{"formula": "B-Nb2O5", "sg": "No. 15", "xc": "DD-r2SCANH with spin-orbit coupling", "theoretical band gap [eV]": 4.51, "expt.": "Nb2O5 (phase not stated): band gap 3.4 eV (n-type)"}
{"formula": "LiIn3P2S2", "sg": "P-4m2", "xc": "r2SCAN meta-GGA", "volume [Å³ per atom]": 24.3}